{"formula": "Au2 Cu2 O4 Ti1", "sg": "P2/m", "xc": "r2SCAN+U", "mean atomic volume [Å3/atom]": 12.5}
{"formula": "La2 Sb3 V5", "sg": "Amm2", "xc": "r2SCAN+rVV10", "remark": "the magnetic order is undecided", "site magnetic moment (max.) [Bohr magnetons]": 1.62, "magnetization [T]": 0.02, "abs((N_↑ − N_↓)/(N_↑ + N_↓)) at EF [%]": 1}
{"formula": "Y5Pb3", "sg": "P63/mcm", "xc": "r2SCAN+rVV10", "mean atomic volume [Å3/atom]": 29.0}
{"formula": "Fe2 Ge1 W4", "sg": "Cmmm", "xc": "r²SCAN", "magnetic moment per atom [μ_B/atom]": 0.00}